Simulation summary

PBEsol predicts that BGa₄InN₆ in P3m1 has a calculated band gap of 0.9 eV.